Calculated properties

clean Ru(0001) surface, surface Ru atom (bonded to 9 Ru, and to 2 C of the adsorbate; level with the adsorbate-free surface's top heavy atom) beside intact adsorbed benzotriazole, at a coverage of 0.99/nm²
functional: RPBE ΔSCF on r2SCAN+rVV10 geometries
remark: its lab check passed, but had no case like this
core-level Ru 3d5/2 binding energy (from the Fermi level, calibrated to one measured line): 279.70 eV
core-level Ru 3d5/2 binding-energy shift (relative to the substrate's own line): -0.29 eV